First-principles data

crystal & symmetry & system & method & remark & result \\
\hline
baddeleyite-type HfO₂ & - & carbon interstitial, ground-state configuration along the migration path & r2SCAN meta-GGA & a rival form or path lies close; not checked against measurements & lowest of the three principal elastic dipole components, charge -2, Fermi level pinned to the VBM (positive = lattice dilation) 7.2 eV; middle eigenvalue of the elastic dipole tensor, charge state -2, EF at the valence band maximum (positive for lattice expansion) 12.9 eV; elastic dipole tensor, max. principal value (q = -2, EF at VBM, > 0 for expansion) 20.9 eV \\
alpha-quartz SiO₂ & - & gold interstitial, most favourable atomic arrangement for each defect charge & HSE06 hybrid DFT & the supercell may bias an open shell's anisotropy; not checked against measurements & lowest of the three principal elastic dipole components, charge +2, Fermi level pinned to the VBM (positive = lattice dilation) -0.3 eV; middle eigenvalue of the elastic dipole tensor, charge state +2, EF at the valence band maximum (positive for lattice expansion) 0.4 eV; elastic dipole tensor, max. principal value (q = +2, EF at VBM, > 0 for expansion) 5.3 eV \\
beta-Ga₂O₃ & - & gallium-site magnesium, most favourable atomic arrangement for each defect charge & HSEsol & the supercell may bias an open shell's anisotropy; not checked against measurements & lowest of the three principal elastic dipole components, charge +1, Fermi level pinned to the VBM (positive = lattice dilation) 1.7 eV; middle eigenvalue of the elastic dipole tensor, charge state +1, EF at the valence band maximum (positive for lattice expansion) 7.4 eV; elastic dipole tensor, max. principal value (q = +1, EF at VBM, > 0 for expansion) 8.9 eV \\
3C-SiC & - & complex formed by carbon-site boron and carbon-site oxygen, most favourable atomic arrangement for each defect charge & r2SCAN meta-GGA & not checked against measurements & lowest of the three principal elastic dipole components, charge +1, Fermi level pinned to the VBM (positive = lattice dilation) 3.3 eV; middle eigenvalue of the elastic dipole tensor, charge state +1, EF at the valence band maximum (positive for lattice expansion) 4.1 eV; elastic dipole tensor, max. principal value (q = +1, EF at VBM, > 0 for expansion) 9.4 eV \\
corundum (Al₂O₃) & - & complex formed by oxygen-site nitrogen and an oxygen-site vacancy, most favourable atomic arrangement for each defect charge & HSE06 hybrid DFT & not checked against measurements & lowest of the three principal elastic dipole components, charge -1, Fermi level pinned to the VBM (positive = lattice dilation) -2.9 eV; middle eigenvalue of the elastic dipole tensor, charge state -1, EF at the valence band maximum (positive for lattice expansion) 3.3 eV; elastic dipole tensor, max. principal value (q = -1, EF at VBM, > 0 for expansion) 8.5 eV \\
w-AlN & - & aluminum-site iridium, most favourable atomic arrangement for each defect charge & DD-r2SCAN & not checked against measurements & lowest of the three principal elastic dipole components, charge +2, Fermi level pinned to the VBM (positive = lattice dilation) 1.6 eV; middle eigenvalue of the elastic dipole tensor, charge state +2, EF at the valence band maximum (positive for lattice expansion) 1.6 eV; elastic dipole tensor, max. principal value (q = +2, EF at VBM, > 0 for expansion) 13.1 eV \\
beta-Si3N4 & P63/m & O on N's site next to interstitial O, in its lowest form at each charge & DD-r2SCAN & the supercell may bias an open shell's anisotropy; not checked against measurements & minimum principal component of the elastic dipole tensor for q = 0 (positive = expansive) -0.9 eV; second-largest principal component of the elastic dipole tensor for charge state 0 (positive if the defect expands the lattice) 6.2 eV; maximum eigenvalue of the elastic dipole tensor Pij for q = 0 (positive = expansive) 8.6 eV \\
diamond cubic Si & No. 227 & scandium on a lattice site, most favourable atomic arrangement for each defect charge & r2SCAN meta-GGA & - & minimum principal component of the elastic dipole tensor for q = 0 (positive = expansive) 7.0 eV; second-largest principal component of the elastic dipole tensor for charge state 0 (positive if the defect expands the lattice) 8.2 eV; maximum eigenvalue of the elastic dipole tensor Pij for q = 0 (positive = expansive) 8.2 eV \\
Hf1 O4 Zr1 & No. 7 & complex formed by oxygen-site fluorine and hafnium-site magnesium, ordered phase of the alloy, minimum-energy defect configuration at each q & DD-r2SCAN & not checked against measurements & lowest of the three principal elastic dipole components, charge -1, Fermi level pinned to the VBM (positive = lattice dilation) -1.7 eV; middle eigenvalue of the elastic dipole tensor, charge state -1, EF at the valence band maximum (positive for lattice expansion) 1.2 eV; elastic dipole tensor, max. principal value (q = -1, EF at VBM, > 0 for expansion) 3.4 eV \\
bixbyite In₂O₃ & No. 206 & zinc interstitial, ground-state configuration along the migration path & DFT (PBEsol) & not checked against measurements & lowest of the three principal elastic dipole components, charge +2, Fermi level pinned to the VBM (positive = lattice dilation) 7.4 eV; middle eigenvalue of the elastic dipole tensor, charge state +2, EF at the valence band maximum (positive for lattice expansion) 7.4 eV; elastic dipole tensor, max. principal value (q = +2, EF at VBM, > 0 for expansion) 11.3 eV \\
alpha-GaN & - & interstitial nitrogen, most favourable atomic arrangement for each defect charge & DD-r2SCAN & not checked against measurements & minimum principal component of the elastic dipole tensor for q = 0 (positive = expansive) 10.9 eV; second-largest principal component of the elastic dipole tensor for charge state 0 (positive if the defect expands the lattice) 12.4 eV; maximum eigenvalue of the elastic dipole tensor Pij for q = 0 (positive = expansive) 23.0 eV \\
monoclinic ZrO₂ & No. 14 & complex formed by oxygen-site fluorine and the hydrogen interstitial, most favourable atomic arrangement for each defect charge & r2SCAN meta-GGA & the pair may not be bound; not checked against measurements & lowest of the three principal elastic dipole components, charge +2, Fermi level pinned to the VBM (positive = lattice dilation) -5.1 eV; middle eigenvalue of the elastic dipole tensor, charge state +2, EF at the valence band maximum (positive for lattice expansion) 1.4 eV; elastic dipole tensor, max. principal value (q = +2, EF at VBM, > 0 for expansion) 8.6 eV \\
hexagonal La2O3 & P-3m1 & Al on La's site, in its lowest form at each charge & HSE06 hybrid DFT & not checked against measurements & minimum principal component of the elastic dipole tensor for q = 0 (positive = expansive) -9.4 eV; second-largest principal component of the elastic dipole tensor for charge state 0 (positive if the defect expands the lattice) -9.4 eV; maximum eigenvalue of the elastic dipole tensor Pij for q = 0 (positive = expansive) 2.4 eV \\
Ga1 In1 O4 Zn1 & No. 10 & complex formed by interstitial oxygen and interstitial oxygen, cations ordered, energetically most favourable configuration at each charge & DD-r2SCAN & the pair may not be bound; not checked against measurements & lowest of the three principal elastic dipole components, charge +2, Fermi level pinned to the VBM (positive = lattice dilation) 20.4 eV; middle eigenvalue of the elastic dipole tensor, charge state +2, EF at the valence band maximum (positive for lattice expansion) 28.6 eV; elastic dipole tensor, max. principal value (q = +2, EF at VBM, > 0 for expansion) 35.7 eV \\
diamond (C) & - & tungsten on a lattice site, most favourable atomic arrangement for each defect charge & DD-r2SCAN & - & lowest of the three principal elastic dipole components, charge +1, Fermi level pinned to the VBM (positive = lattice dilation) 40.4 eV; middle eigenvalue of the elastic dipole tensor, charge state +1, EF at the valence band maximum (positive for lattice expansion) 40.4 eV; elastic dipole tensor, max. principal value (q = +1, EF at VBM, > 0 for expansion) 51.7 eV \\